First-principles data

At the r²SCAN level, In on Hf's site next to S on O's site in monoclinic HfO2 (P21/c) (charge +3, on the O site with 4 Hf at 2.14 to 2.25 Å) (remark: such values missed their lab check, which had only other elements; the frozen core may make Hf's shifts 10 to 20% too large) shows a ΔE$_B$(Hf 4f) w.r.t. perfect bulk (initial-state approx., 1 atom, 3.1 Å from defect center) of 0.35 eV, a ΔE$_B$(Hf 4f) w.r.t. perfect bulk (initial-state approx., 1 atom, 3.3 Å from defect center) of 0.48 eV, a ΔE$_B$(Hf 4f) w.r.t. perfect bulk (initial-state approx., 1 atom, 3.6 Å from defect center) of 0.53 eV and a ΔE$_B$(Hf 4f) w.r.t. perfect bulk (initial-state approx., 1 atom, 4.9 Å from defect center) of 0.82 eV.